Relaxed structures from a DFT study of the aqueous half-reaction [TiCl3(OH)(H2O)2] + e⁻ ⇌ [TiCl3(OH)(H2O)2]⁻

They can include metastable forms and fragments. Learned potentials proposed many of the starting structures.

A dissolved species (3 Cl, 5 H, 3 O and 1 Ti atoms, charge -1, doublet), relaxed in B3LYP-D4 in a continuum of water:
12
pbc="F F F"
Ti -0.177 -0.515 0.427
Cl -2.306 -0.282 -0.821
Cl -1.246 -0.55 2.618
Cl 2.065 0.077 1.312
O -0.338 1.735 0.404
O 0.755 -0.174 -1.526
O 0.061 -2.349 0.259
H 0.497 -2.775 -0.494
H -1.242 2.089 0.435
H 0.19 0.229 -2.206
H 0.157 2.183 1.109
H 1.584 0.333 -1.517

A dissolved species (3 Cl, 3 H, 2 O and 1 Ti atoms, charge -1, doublet), relaxed in B3LYP-D4 in a continuum of water:
9
pbc="F F F"
Ti -0.623 0.347 0.139
Cl 0.431 1.334 2.034
Cl -1.629 -1.791 0.458
Cl -2.696 1.571 0.43
O 1.245 -0.81 -0.031
O -0.316 0.992 -1.57
H 0.472 0.71 -2.061
H 1.156 -1.777 0.018
H 1.959 -0.576 0.585

A dissolved species (3 Cl, 1 H, 1 O and 1 Ti atoms, charge -1, doublet), relaxed in B3LYP-D4 in a continuum of water:
6
pbc="F F F"
Ti -0.004 -0.111 0.325
Cl 2.125 0.834 0.568
Cl -1.54 1.612 0.727
Cl -0.273 -1.691 2.003
O -0.199 -0.624 -1.433
H -0.109 -0.021 -2.189

A dissolved species (3 Cl, 5 H, 3 O and 1 Ti atoms, charge -1, doublet), relaxed in B3LYP-D4 in a continuum of water:
12
pbc="F F F"
Ti 0.719 -0.315 -0.135
Cl 0.045 0.191 -2.469
Cl 0.809 -0.137 2.341
Cl 3.053 0.296 -0.464
O -1.443 -0.626 0.18
O 0.941 -2.152 -0.297
O 0.149 1.843 0.109
H -2.023 -0.248 -0.502
H -1.8 -0.335 1.035
H 0.223 -2.798 -0.224
H -0.208 2.084 0.979
H -0.466 2.199 -0.553

A dissolved species (3 Cl, 5 H, 3 O and 1 Ti atoms, charge -1, doublet), relaxed in B3LYP-D4 in a continuum of water:
12
pbc="F F F"
Ti -0.444 0.361 0.554
Cl 1.816 1.094 1.273
Cl -2.25 -0.409 -0.962
Cl -1.521 2.481 1.081
O 0.605 -1.457 -0.124
O 0.323 1.183 -1.389
O -0.954 -0.537 2.099
H 1.567 -1.378 -0.236
H -0.015 0.752 -2.192
H -0.684 -1.443 2.31
H 1.289 1.225 -1.479
H 0.267 -1.871 -0.935

A dissolved species (3 Cl, 5 H, 3 O and 1 Ti atoms, charge -1, doublet), relaxed in B3LYP-D4 in a continuum of water:
12
pbc="F F F"
Ti -0.342 0.775 0.13
Cl 0.944 2.825 0.352
Cl -2.518 1.844 0.286
Cl -0.294 0.702 -2.344
O -1.391 -1.305 -0.272
O -0.2 0.136 1.872
O 1.657 -0.389 -0.211
H -0.908 -2.039 0.141
H -1.345 -1.48 -1.227
H 0.091 -0.748 2.142
H 2.399 0.003 0.278
H 1.906 -0.324 -1.148

A dissolved species with 12 outer waters (3 Cl, 29 H, 15 O and 1 Ti atoms, charge -1, doublet), relaxed in B3LYP-D4 in a continuum of water:
48
pbc="F F F"
Ti 0.357 -1.459 0.619
Cl -1.675 -1.961 -0.835
Cl -0.897 -1.844 2.754
Cl 2.324 -0.524 1.827
O -0.412 0.539 0.626
O 1.27 -0.799 -1.261
O 1.011 -3.182 0.421
H 0.78 -3.785 -0.322
H -1.36 0.741 0.845
H 0.627 -0.305 -1.815
H 0.097 1.202 1.142
H 2.042 -0.169 -1.16
O -1.441 1.225 3.673
H -2.034 1.418 2.916
H -1.22 0.281 3.535
O 0.726 2.342 2.433
H 1.487 1.748 2.556
H 0.008 1.983 3.017
O 2.062 -2.861 -2.986
H 1.912 -2.539 -3.888
H 1.826 -2.104 -2.403
O -2.909 1.338 1.261
H -2.954 1.812 0.398
H -3.423 0.503 1.194
O -3.833 -1.287 1.415
H -3.115 -1.475 2.052
H -3.43 -1.578 0.573
O 1.11 2.699 -1.793
H 0.694 3.201 -1.054
H 0.447 2.021 -2.02
O 0.185 -4.544 -1.881
H 0.834 -4.009 -2.4
H -0.61 -3.983 -1.853
O -2.359 2.747 -1.053
H -1.636 3.211 -0.578
H -1.895 2.078 -1.595
O -0.173 3.921 0.336
H 0.181 3.447 1.124
H -0.071 4.866 0.522
O -0.892 0.645 -2.475
H -1.38 -0.105 -2.072
H -1.044 0.564 -3.43
O 3.125 1.078 -0.926
H 3.107 1.015 0.046
H 2.453 1.769 -1.164
O 3.613 -3.618 1.205
H 3.809 -2.739 1.566
H 2.675 -3.524 0.908

A dissolved species with 12 outer waters (3 Cl, 29 H, 15 O and 1 Ti atoms, charge -1, doublet), relaxed in B3LYP-D4 in a continuum of water:
48
pbc="F F F"
Ti -0.214 -0.681 -0.199
Cl -2.666 -0.721 -0.495
Cl -0.35 -1.247 2.256
Cl 2.262 -0.174 -0.068
O -0.46 1.414 0.388
O -0.101 -0.003 -2.208
O 0.105 -2.47 -0.652
H 0.961 -2.91 -0.426
H -1.32 1.647 0.851
H -0.915 0.415 -2.589
H 0.272 1.853 0.89
H 0.637 0.621 -2.432
O -0.749 2.035 5.313
H -0.801 2.979 5.099
H 0.046 1.703 4.821
O 2.661 -3.439 -0.234
H 2.938 -2.512 -0.121
H 2.823 -3.634 -1.19
O -0.576 3.221 -1.739
H -0.562 2.643 -0.941
H -0.729 4.12 -1.409
O -2.532 0.564 3.789
H -1.95 1.112 4.37
H -1.919 -0.077 3.373
O -2.844 1.898 1.439
H -3.241 1.205 0.879
H -2.798 1.479 2.338
O 2.833 -3.987 -2.937
H 3.448 -3.405 -3.41
H 1.931 -3.654 -3.172
O -2.311 1.404 -2.974
H -1.878 2.199 -2.59
H -2.81 1.013 -2.234
O 1.755 2.453 1.58
H 2.062 3.349 1.374
H 2.311 1.845 1.052
O 1.319 0.952 3.891
H 1.552 1.585 3.178
H 0.866 0.227 3.41
O 1.753 1.95 -2.619
H 1.071 2.596 -2.327
H 2.26 1.74 -1.816
O 0.247 -3.113 -3.305
H 0.122 -2.825 -2.365
H 0.186 -2.294 -3.818
O -1.707 -4.513 -0.334
H -1.083 -3.757 -0.451
H -1.901 -4.808 -1.236
